DFT results

PBEsol gives UCa2P2O10 in C2/m (remark: without LO-TO splitting) a top zone-centre optical mode of 1147 cm⁻¹.
OFR2 gives Co$_3$Ga in No. 221 ((001) in-plane biaxial strain of -2%) a net magnetic moment μ of 1.02 μB/atom.
rVV10 gives C$_4$H$_{10}$ in No. 14 (under an applied pressure of 4 GPa) (remark: doubtful) a directional harmonic mean hole mass ⟨1/m$_h$*⟩⁻¹ of 1.793 m_e.
PBEsol predicts that Ir$_2$InB in No. 63 (+1% strain applied along the [010] axis) has a calculated electronic band gap of 0.00 eV.